Computed values

diamond cubic Si [Fd-3m], In on Si's site next to interstitial C, charge -1, Cs symmetry, local vibrational mode: the 3rd highest of 3, mostly of atoms other than the defect's C by RPBE at r2SCAN's lattice -> ω_harm (64-site cell, 1 k-point) 539 cm-1
hydroxylated β-Ga2O3(010) surface with 5.8 terminal and 5.8 bridging OH groups per nm², band of the bend of OH bonded to Ga (mixed with the bend of OH bonded to two Ga; the 4th highest in wavenumber of 4 such; 2 modes per cell), 1.4 nm² cell by rev-vdW-DF2 (remark: such values missed their lab check in r2SCAN+rVV10) -> intensity-weighted mean harmonic frequency 779 cm-1